compound & symmetry & method & remark & result \\
\hline
La₈Rh₂Ir₃ & C2/m & r²SCAN & - & resistivity times mean free path along worst axis 34.8 ×10⁻¹⁶ Ω m² \\
C₂₀H₂₀I₃N₄O₂Re & P1̄ & r2SCAN+rVV10 & - & electrons per atom (filled shells, C 2p) 2.9; band centre from the valence band top (filled shells, C 2p) -5.77 eV; electrons per atom (filled shells, O 2p) 4.7; band centre from the valence band top (filled shells, O 2p) -3.00 eV; electrons per atom (filled shells, I 5p) 5.2; band centre from the valence band top (filled shells, I 5p) -1.48 eV \\
CsCuCrF₆ & Imma & r2SCAN+U & elastically unstable & elastic constant (C44) -1.5 GPa; elastic constant (C55) 28.0 GPa; elastic constant (C66) 14.7 GPa \\
Sc4AuSnO & Cmcm & r²SCAN & - & interband ε2 (3 eV) 10; interband ε2 (5 eV) 6.6 \\
TaOBr2 & C2/m & r2SCAN+rVV10 shifted to the HSE06 gap & - & calculated onset above band gap 0.38 eV; onset of direct absorption at 10 per μm 3.55 eV; direct absorption at 589 nm 0.47 per μm; efficiency of an ideal solar cell 0.5 μm thick by direct absorption 8.3 % \\
Rb₄IrO₄ & C2/m & r²SCAN & - & nearest neighbours (Ir–O) 1.92 Å; nearest neighbours (Rb–O) 2.79 Å \\
Sr₂Pt₄ZnSb₃ & P4̄m2 & r²SCAN & - & states at Fermi level with spin-orbit coupling 0.39 per eV per atom \\
RbLiGa₂Cl₈ & R3̄ & HSE & - & calculated band gap 6.09 eV \\
CaYbH₂Cl₂ & P4mm & r²SCAN & - & volume 16.4 Å³/atom \\
La8RuAu2C & P-1 & r²SCAN & - & mean Bader charge (La) 0.92 e; mean Bader charge (Ru) -1.86 e; mean Bader charge (Au) -1.75 e; mean Bader charge (C) -1.99 e \\
RbScP2S7 & C2 & HSE & - & calculated band gap 3.12 eV \\
La₂Ag₂In & Cmmm & r²SCAN & - & states at the Fermi level per eV per atom of its element (La 5d) 1.23; states at the Fermi level per eV per atom of its element (La 4f) 0.12; states at the Fermi level per eV per atom of its element (Ag 4d) 0.042; states at the Fermi level per eV per atom of its element (In 5s) 0.058; states at the Fermi level per eV per atom of its element (In 5p) 0.45 \\
SrMn₂C₂ & I4/mmm & r²SCAN & metallic, and in good metals electrons carry most of the heat & bulk over shear modulus 1.84; longitudinal sound speed 6.16 km/s; transverse sound speed 3.46 km/s; mean sound speed 3.85 km/s; Debye temperature 481 K; minimum lattice thermal conductivity 1.3 W/(m K) \\
RbMgInO₃ & Cmcm & r²SCAN & - & volume 14.7 Å³/atom \\
AgSn₂As₃ & Cc & HSE & - & calculated band gap with spin-orbit coupling 0.00 eV \\
MgGa₁₂Al₆ & R3̄ & r²SCAN & - & energy of formation 0.08 eV/atom \\
ThNiCd & Cmcm & r²SCAN & - & states at Fermi level with spin-orbit coupling 0.46 per eV per atom \\
RbAsCl₆ & F4̄3m & r2SCAN+rVV10 & - & mean Bader basin volume (Rb) 26.1 Å³; mean Bader basin volume (As) 9.5 Å³; mean Bader basin volume (Cl) 30.2 Å³ \\
MgPdCuGe & F4̄3m & r²SCAN & - & interband ε2 (0.5 eV) 43; interband ε2 (0.75 eV) 22; interband ε2 (1 eV) 10; interband ε2 (1.25 eV) 5.5; interband ε2 (1.5 eV) 3.3; interband ε2 (2 eV) 12 \\
BaCaCuGe₃ & Fmmm & r²SCAN & - & states at the Fermi level per eV per atom of its element (Ba 5d) 0.18; states at the Fermi level per eV per atom of its element (Ca 3d) 0.16; states at the Fermi level per eV per atom of its element (Cu 3d) 0.045; states at the Fermi level per eV per atom of its element (Ge 4s) 0.006; states at the Fermi level per eV per atom of its element (Ge 4p) 0.15 \\
Cs₃YSb₂Te₆ & C2/m & r2SCAN+rVV10 & - & energy above hull 17 meV/atom; cohesive energy 3.24 eV/atom; density 5.31 g/cm³; formation energy with spin-orbit coupling -0.961 eV/atom \\
U₂CoC₂H & Immm & r²SCAN & - & permittivity at 633 nm (ε1) 4.8; permittivity at 633 nm (ε2) 15 \\
LaY₃ & P6₃/mmc & r²SCAN & - & field gradient Vzz (La) 4.15 ×10²¹ V/m²; field gradient's asymmetry (La) 0.00; quadrupole coupling size (La) 20.7 MHz; highest NQR line (La) 4.43 MHz; field gradient Vzz (Y) -1.37 ×10²¹ V/m²; field gradient's asymmetry (Y) 0.86 \\
NiCuAs & P4/nmm & r²SCAN & - & interband ε2 (3 eV) 9.0; interband ε2 (5 eV) 9.0 \\